Computed values

| compound | symmetry | case | functional | remark | average electron effective mass [m₀] |
|---|---|---|---|---|---|
| α-LiFeO2-type InLiO2 | - | biaxially strained by +2% in the (001) plane | GGA-PBE | - | 0.30 |
| AlGa2P2As | Cm | - | GGA-PBEsol | doubtful | 0.35 |